Task: estimate the TASK result for an O vacancy near the interface of SiO2 on relaxed Si0.25Ge0.75(001) (Si0.25Ge0.75 side of interface 2, depth 0.4 Å, 2 Si first neighbours) (remark: one site in one model; shallow levels aren't counted).
Answer: stable charge state q for E_F anywhere in the Si0.25Ge0.75 band gap 0.00 e